Compound  Space group  System  Method  Electronic density of states near the Fermi level (within about 0.4 eV) [states/eV per atom]
PtSnSe4  No. 164  Sn_Se^{0} (next to 3 Pt), 24-atom cell  rev-vdW-DF2  0.296